Calculated properties

[EAM (force field)] WNi2 (P6/mmm): volume per atom = 13.0 Å³/atom
[PET-OMat-S (machine-learned potential)] V2ZnN (R-3m): volume per atom = 11.9 Å³/atom
[PET-OMAD-S (machine-learned potential)] Ga4P3As (R3m): volume per atom = 20.7 Å³/atom
[HISS+SOC] In3GaAs2Sb2 (Cm): volume per atom = 29.4 Å³/atom
[PBEsol] NaLiZnSnSe4 (Pc): volume per atom = 26.6 Å³/atom
[r²SCAN] Na2CaMgAs2 (P-4m2): volume per atom = 26.1 Å³/atom
[HSE06] Pd4CuAuSn4 (C2/m): volume per atom = 19.1 Å³/atom
[AM05] In3AsS3 (Cm), +3% uniaxial strain along [001]: volume per atom = 29.1 Å³/atom
[r²SCAN] InGa2As3 (Cmc21): volume per atom = 24.6 Å³/atom
[PBEsol] Al3B2As5 (Imm2): volume per atom = 18.8 Å³/atom
[r²SCAN] SnSiO4 (Cmmm), +3% biaxial strain parallel to (010): volume per atom = 10.4 Å³/atom
[AM05] V3Al (P4/mmm): volume per atom = 13.5 Å³/atom